Calculated properties

boric oxide (Cc)
functional: r2SCAN+rVV10
K0: 18 GPa
expt.: B2O3 (amorphous, glass): bulk modulus = 14.2 GPa (ultrasonic)

MnGeO4 (I41md)
functional: DFT (r2SCAN)
K0: 254 GPa

PdAu (I41/amd)
functional: DFT (r2SCAN)
K0: 169 GPa

HfMn3Co3Ni (R-3m)
functional: DFT (r2SCAN)
K0: 171 GPa

Mg2Ge2O4(O2) (C2)
functional: DFT (r2SCAN)
K0: 71 GPa
expt.: Mg2Ge2O4(O2) (ilmenite, R-3): bulk modulus = 195 GPa (diamond-anvil powder XRD)

CsRbPa2Te6 (Fm-3m)
functional: DFT (r2SCAN)
K0: 42 GPa

K4AgCuGeF12 (I41md)
functional: r2SCAN+U
K0: 32 GPa

MgFeAs (P4/nmm)
functional: DFT-PBEsol
K0: 109 GPa